Computed values

According to LDA, the neutral point defect V_Te (next to 2 Hg and 2 Zn) in CdHg2Zn2Te5 (Cm) (30-atom host supercell) has an average displacement of first-nearest-neighbor atoms away from the defect site of -0.186 Å and a greatest distance moved by any host atom of 0.895 Å.

According to SCAN, a MgZnO2(11-20) slab (P3m1) (9.8 Å thin film) has a valence band maximum below the vacuum level of 5.91 eV.

According to r²SCAN, Al substituting for Li in LiBa3N (P63/mmc) (1 in 6) has a lattice parameter a of 8.150 Å, a c-axis lattice parameter of 6.846 Å, an average distance from the impurity site to the 12 nearest atoms of 4.084 Å and a volume change per atom of -3.179 %.

According to rev-vdW-DF2, a SrSi(100) slab (Cmcm) (7.1 Å thin film) has a N(E) within ~0.2 eV of E_F of 0.733 states/eV per atom.

At the PBEsol level, alpha-NaH2N (Fddd) shows a low-frequency dielectric constant of 5.5.

Experimentally, MgO (Fm-3m) has an ionisation energy of 6.7 eV (MIES). At the PBE level, a h-MgO(11-20) slab (P6_3/mmc) (8.8 Å thin film) shows a valence band maximum below the vacuum level of 5.28 eV.

At the PBE level, a TiTaW2(010) slab (Cmm2) (6.9 Å thin film) shows a ⟨d_NN⟩ of 2.722 Å, a distance between the top and bottom atomic planes of the slab of 4.667 Å and a minimum interatomic distance of 2.700 Å.

At the PBEsol level, an InGaO3(0001) slab (R-3) (4.7 Å thin film) shows an EA of 3.97 eV.